Computed values

G₀W₀@r²SCAN (with r²SCAN's spin-orbit coupling added) run on ZrHg2F6 [R3, #146] finished: calculated least direct gap by G0W0 with spin-orbit coupling = 4.54 eV, calculated excess of the least direct gap over the band gap by G0W0 with spin-orbit coupling = 0.00 eV
G₀W₀@r²SCAN (with r²SCAN's spin-orbit coupling added) run on CdLiBS3 [P1, #1] finished: calculated least direct gap by G0W0 with spin-orbit coupling = 4.69 eV, calculated excess of the least direct gap over the band gap by G0W0 with spin-orbit coupling = 0.32 eV
G₀W₀@r²SCAN (with r²SCAN's spin-orbit coupling added) run on InKO2 [R-3m, #166] finished: calculated least direct gap by G0W0 with spin-orbit coupling = 4.45 eV, calculated excess of the least direct gap over the band gap by G0W0 with spin-orbit coupling = 0.13 eV
G₀W₀@r²SCAN (with r²SCAN's spin-orbit coupling added) run on LiGaH4 [I-4] finished: calculated least direct gap by G0W0 with spin-orbit coupling = 8.65 eV, calculated excess of the least direct gap over the band gap by G0W0 with spin-orbit coupling = 0.98 eV
G₀W₀@r²SCAN (with r²SCAN's spin-orbit coupling added) run on InBaKBr4 [I212121, #24] finished: calculated least direct gap by G0W0 with spin-orbit coupling = 5.39 eV, calculated excess of the least direct gap over the band gap by G0W0 with spin-orbit coupling = 0.19 eV
G₀W₀@r²SCAN (with r²SCAN's spin-orbit coupling added) run on scheelite-type MoPbO4 finished: calculated least direct gap by G0W0 with spin-orbit coupling = 4.37 eV, calculated excess of the least direct gap over the band gap by G0W0 with spin-orbit coupling = 0.12 eV
G₀W₀@r²SCAN (with r²SCAN's spin-orbit coupling added) run on YAs2O4Cl [Amm2] finished: calculated least direct gap by G0W0 with spin-orbit coupling = 4.92 eV, calculated excess of the least direct gap over the band gap by G0W0 with spin-orbit coupling = 0.56 eV
G₀W₀@r²SCAN (with r²SCAN's spin-orbit coupling added) run on Rb2GeF6 [P63mc, #186] finished: calculated least direct gap by G0W0 with spin-orbit coupling = 11.46 eV, calculated excess of the least direct gap over the band gap by G0W0 with spin-orbit coupling = 0.00 eV
G₀W₀@r²SCAN (with r²SCAN's spin-orbit coupling added) run on PtLi2H4 [P42/mnm, #136] finished: calculated least direct gap by G0W0 with spin-orbit coupling = 4.22 eV, calculated excess of the least direct gap over the band gap by G0W0 with spin-orbit coupling = 0.27 eV
G₀W₀@r²SCAN (with r²SCAN's spin-orbit coupling added) run on PbBaO2 [C2/c, #15] finished: calculated least direct gap by G0W0 with spin-orbit coupling = 2.99 eV, calculated excess of the least direct gap over the band gap by G0W0 with spin-orbit coupling = 0.00 eV
G₀W₀@r²SCAN (with r²SCAN's spin-orbit coupling added) run on Ba2KNH2 [R-3m, #166] finished: calculated least direct gap by G0W0 with spin-orbit coupling = 2.85 eV, calculated excess of the least direct gap over the band gap by G0W0 with spin-orbit coupling = 0.06 eV
G₀W₀@r²SCAN (with r²SCAN's spin-orbit coupling added) run on SrLi4P2 [R-3m, #166] finished: calculated least direct gap by G0W0 with spin-orbit coupling = 2.92 eV, calculated excess of the least direct gap over the band gap by G0W0 with spin-orbit coupling = 0.83 eV